Computed values

Calculations on the gas-phase reaction SbCl3(PMe3) → SbCl3 + PMe3 with a collision-limit estimate on CCSD(T)//PBE0-D3(BJ) (remark: not checked against measurements; at the collision or kT/h limit) yield a log10 of an upper bound on the high-pressure rate constant in s⁻¹ (300 °C) of 13.1 and a log10 of an upper bound on the high-pressure rate constant in s⁻¹ (400 °C) of 13.1.
With a collision-limit estimate on CCSD(T)//PBE0-D3(BJ), we obtain for the gas-phase reaction GaMe(NH2)2 → GaMe(NH2) + NH2 (remark: not checked against measurements; a structure keeps a stray imaginary mode) a log10 of an upper bound on the high-pressure rate constant in s⁻¹ (200 °C) of -24.4, a log10 of an upper bound on the high-pressure rate constant in s⁻¹ (300 °C) of -17.1 and a log10 of an upper bound on the high-pressure rate constant in s⁻¹ (400 °C) of -11.9.
With a collision-limit estimate on ωB97M-V//PBE0-D3(BJ), we obtain for the gas-phase reaction ZrF2(OH)2 → ZrF2(OH) + OH (remark: not checked against measurements) a log10 of an upper bound on the high-pressure rate constant in s⁻¹ (200 °C) of -41.3, a log10 of an upper bound on the high-pressure rate constant in s⁻¹ (300 °C) of -31.2 and a log10 of an upper bound on the high-pressure rate constant in s⁻¹ (400 °C) of -24.0.
Calculations on the gas-phase reaction LaCp2(NiPr2) → LaCp2 + NiPr2 with a collision-limit estimate on ωB97M-V//PBE0-D3(BJ) (remark: not checked against measurements) yield a log10 of an upper bound on the high-pressure rate constant in s⁻¹ (200 °C) of -20.2, a log10 of an upper bound on the high-pressure rate constant in s⁻¹ (300 °C) of -13.2 and a log10 of an upper bound on the high-pressure rate constant in s⁻¹ (400 °C) of -8.3.
With a collision-limit estimate on r²SCAN-D4//PBE0-D3(BJ), we obtain for the gas-phase reaction ZrCl2(OiPr)2 → ZrCl2(OiPr) + OiPr (remark: not checked against measurements) a log10 of an upper bound on the high-pressure rate constant in s⁻¹ (200 °C) of -31.7, a log10 of an upper bound on the high-pressure rate constant in s⁻¹ (300 °C) of -22.6 and a log10 of an upper bound on the high-pressure rate constant in s⁻¹ (400 °C) of -16.2.
Calculations on the gas-phase reaction Rh(acac)(C2H4)2 → Rh(acac)(C2H4) + C2H4 (acac: acetylacetonato) with a collision-limit estimate on CCSD(T)//PBE0-D3(BJ) (remark: not checked against measurements) yield a log10 of an upper bound on the high-pressure rate constant in s⁻¹ (200 °C) of -1.0, a log10 of an upper bound on the high-pressure rate constant in s⁻¹ (300 °C) of 2.5 and a log10 of an upper bound on the high-pressure rate constant in s⁻¹ (400 °C) of 4.9.
Calculations on the gas-phase reaction AsMe2(OEt) → AsMe2 + OEt with a collision-limit estimate on r²SCAN-D4//PBE0-D3(BJ) (remark: not checked against measurements) yield a log10 of an upper bound on the high-pressure rate constant in s⁻¹ (200 °C) of -10.8, a log10 of an upper bound on the high-pressure rate constant in s⁻¹ (300 °C) of -5.5 and a log10 of an upper bound on the high-pressure rate constant in s⁻¹ (400 °C) of -1.7.
With a collision-limit estimate on r²SCAN-D4//PBE0-D3(BJ), we obtain for the gas-phase reaction TiCl2(NH2)2 → TiCl(NH2)2 + Cl (remark: not checked against measurements) a log10 of an upper bound on the high-pressure rate constant in s⁻¹ (200 °C) of -31.1, a log10 of an upper bound on the high-pressure rate constant in s⁻¹ (300 °C) of -22.8 and a log10 of an upper bound on the high-pressure rate constant in s⁻¹ (400 °C) of -16.9.
With a collision-limit estimate on ωB97M(2)//PBE0-D3(BJ), we obtain for the gas-phase reaction B(hmds)3 → B(hmds)2 + hmds (hmds: bis(trimethylsilyl)amido) (remark: not checked against measurements) a log10 of an upper bound on the high-pressure rate constant in s⁻¹ (200 °C) of -23.7, a log10 of an upper bound on the high-pressure rate constant in s⁻¹ (300 °C) of -15.2 and a log10 of an upper bound on the high-pressure rate constant in s⁻¹ (400 °C) of -9.2.
With a collision-limit estimate on PBE0-D3(BJ), we obtain for the gas-phase reaction [AlCl2(OMe)]2 → 2 AlCl2(OMe) (remark: not checked against measurements) a log10 of an upper bound on the high-pressure rate constant in s⁻¹ (200 °C) of -11.0, a log10 of an upper bound on the high-pressure rate constant in s⁻¹ (300 °C) of -5.5 and a log10 of an upper bound on the high-pressure rate constant in s⁻¹ (400 °C) of -1.6.
With a collision-limit estimate on PBE0-D3(BJ), we obtain for the gas-phase reaction ZnEt2(NMe3) → ZnEt2 + NMe3 (remark: not checked against measurements; at the collision or kT/h limit) a log10 of an upper bound on the high-pressure rate constant in s⁻¹ (200 °C) of 13.0.
With a collision-limit estimate on ωB97M(2)//PBE0-D3(BJ), we obtain for the gas-phase reaction NbF5(NHMe2) → NbF5 + HNMe2 (remark: not checked against measurements) a log10 of an upper bound on the high-pressure rate constant in s⁻¹ (200 °C) of 3.2, a log10 of an upper bound on the high-pressure rate constant in s⁻¹ (300 °C) of 5.8 and a log10 of an upper bound on the high-pressure rate constant in s⁻¹ (400 °C) of 7.6.
With a collision-limit estimate on ωB97M-V//PBE0-D3(BJ), we obtain for the gas-phase reaction GaH2(OEt) → GaH2 + OEt (remark: not checked against measurements) a log10 of an upper bound on the high-pressure rate constant in s⁻¹ (200 °C) of -23.9, a log10 of an upper bound on the high-pressure rate constant in s⁻¹ (300 °C) of -16.5 and a log10 of an upper bound on the high-pressure rate constant in s⁻¹ (400 °C) of -11.3.
With a collision-limit estimate on CCSD(T)//PBE0-D3(BJ), we obtain for the gas-phase reaction Ge(OtBu)2 → Ge(OtBu) + OtBu (remark: not checked against measurements) a log10 of an upper bound on the high-pressure rate constant in s⁻¹ (200 °C) of -23.3, a log10 of an upper bound on the high-pressure rate constant in s⁻¹ (300 °C) of -15.7 and a log10 of an upper bound on the high-pressure rate constant in s⁻¹ (400 °C) of -10.4.
Calculations on the gas-phase reaction ZnMeCl → ZnMe + Cl with a collision-limit estimate on ωB97M(2)//PBE0-D3(BJ) (remark: not checked against measurements) yield a log10 of an upper bound on the high-pressure rate constant in s⁻¹ (200 °C) of -33.8, a log10 of an upper bound on the high-pressure rate constant in s⁻¹ (300 °C) of -25.0 and a log10 of an upper bound on the high-pressure rate constant in s⁻¹ (400 °C) of -18.8.
Calculations on the gas-phase reaction ZnHBr → ZnBr + H with a collision-limit estimate on CCSD(T)//PBE0-D3(BJ) (remark: not checked against measurements) yield a log10 of an upper bound on the high-pressure rate constant in s⁻¹ (200 °C) of -20.7, a log10 of an upper bound on the high-pressure rate constant in s⁻¹ (300 °C) of -14.2 and a log10 of an upper bound on the high-pressure rate constant in s⁻¹ (400 °C) of -9.6.
With a collision-limit estimate on ωB97M-V//PBE0-D3(BJ), we obtain for the gas-phase reaction SiMe3(NEtMe) → SiMe2(NEtMe) + Me (remark: not checked against measurements) a log10 of an upper bound on the high-pressure rate constant in s⁻¹ (200 °C) of -24.0, a log10 of an upper bound on the high-pressure rate constant in s⁻¹ (300 °C) of -16.6 and a log10 of an upper bound on the high-pressure rate constant in s⁻¹ (400 °C) of -11.4.
With a collision-limit estimate on ωB97M(2)//PBE0-D3(BJ), we obtain for the gas-phase reaction BiMe2(NHMe) → BiMe2 + NHMe (remark: not checked against measurements) a log10 of an upper bound on the high-pressure rate constant in s⁻¹ (200 °C) of -4.5, a log10 of an upper bound on the high-pressure rate constant in s⁻¹ (300 °C) of -0.4 and a log10 of an upper bound on the high-pressure rate constant in s⁻¹ (400 °C) of 2.4.
Calculations on the gas-phase reaction SiCp(NMe2)3 → SiCp(NMe2)2 + NMe2 with a collision-limit estimate on r²SCAN-D4//PBE0-D3(BJ) (remark: not checked against measurements) yield a log10 of an upper bound on the high-pressure rate constant in s⁻¹ (200 °C) of -18.9, a log10 of an upper bound on the high-pressure rate constant in s⁻¹ (300 °C) of -12.0 and a log10 of an upper bound on the high-pressure rate constant in s⁻¹ (400 °C) of -7.1.
With a collision-limit estimate on CCSD(T)//PBE0-D3(BJ), we obtain for the gas-phase reaction YCp3(SMe2) → YCp3 + Me2S (remark: not checked against measurements) a log10 of an upper bound on the high-pressure rate constant in s⁻¹ (200 °C) of 10.8, a log10 of an upper bound on the high-pressure rate constant in s⁻¹ (300 °C) of 12.1 and a log10 of an upper bound on the high-pressure rate constant in s⁻¹ (400 °C) of 12.9.
Calculations on the gas-phase reaction AlH3(CO) → AlH3 + CO with a collision-limit estimate on PBE0-D3(BJ) (remark: not checked against measurements) yield a log10 of an upper bound on the high-pressure rate constant in s⁻¹ (200 °C) of 10.2, a log10 of an upper bound on the high-pressure rate constant in s⁻¹ (300 °C) of 11.2 and a log10 of an upper bound on the high-pressure rate constant in s⁻¹ (400 °C) of 11.9.
With a collision-limit estimate on CCSD(T)//PBE0-D3(BJ), we obtain for the gas-phase reaction SiCl3(dmp) → SiCl3 + dmp (dmp: 3-dimethylaminopropyl) (remark: not checked against measurements) a log10 of an upper bound on the high-pressure rate constant in s⁻¹ (200 °C) of -21.8, a log10 of an upper bound on the high-pressure rate constant in s⁻¹ (300 °C) of -14.3 and a log10 of an upper bound on the high-pressure rate constant in s⁻¹ (400 °C) of -9.0.
With a collision-limit estimate on ωB97M-V//PBE0-D3(BJ), we obtain for the gas-phase reaction ZnMe(NMe2) → Zn(NMe2) + Me (remark: not checked against measurements) a log10 of an upper bound on the high-pressure rate constant in s⁻¹ (200 °C) of -17.3, a log10 of an upper bound on the high-pressure rate constant in s⁻¹ (300 °C) of -11.1 and a log10 of an upper bound on the high-pressure rate constant in s⁻¹ (400 °C) of -6.7.
With a collision-limit estimate on ωB97M-V//PBE0-D3(BJ), we obtain for the gas-phase reaction InMe2(NH2) → InMe2 + NH2 (remark: not checked against measurements) a log10 of an upper bound on the high-pressure rate constant in s⁻¹ (200 °C) of -17.6, a log10 of an upper bound on the high-pressure rate constant in s⁻¹ (300 °C) of -11.4 and a log10 of an upper bound on the high-pressure rate constant in s⁻¹ (400 °C) of -7.0.